DFT results

crystal, case, method, shortest adsorbate–surface Ru–Cu distance [Å], shortest adsorbate–surface C–Cu distance [Å], maximum adsorption-induced Ru–C bond length change [Å], maximum adsorption-induced C–O bond length change [Å], largest adsorption-induced change in C-C bond length [Å]
RuCpEt(CO)2 adsorbed on bare Cu(111), "coverage 1.14 × 10¹⁴ cm⁻², molecular state", r2SCAN+rVV10, 3.01, 2.00, 0.129, 0.023, 0.020